Computed values

formula  symmetry  theory  Debye temperature from elastic constants [K]
Ga2PdHf  P4/mmm, #123  HSE06  301.8